Calculated properties

PBEsol predicts that the band of the skeletal bend at CH2 bonded to C and N (one mode per cell) at the reacting site after the step Hf(NEtMe)4 → Hf(NEtMe)3* + NEtMe* on bare Si(100), with buckled dimers (p(2×2)) (1.2 nm² cell) (remark: not checked against measurements; the product may have lower forms) has an infrared intensity (per cell, field normal to the surface) of 0.2 km/mol.

PBEsol gives the band of the skeletal bend at Si bonded to C and three O (mixed with the skeletal bend at C bonded to two C and Si; skeletal bend at CH bonded to two C; one mode per cell) at the reacting site after the step O-H* + SiPh(OMe)3 → O-SiPh(OMe)2* + MeOH on Q³ α-cristobalite SiO₂(101) surface (4.9 SiOH nm⁻²) (slab model with a cell area of 1.6 nm²) (remark: not checked against measurements; the product may have lower forms) an infrared intensity (per cell, field normal to the surface) of 0.6 km/mol.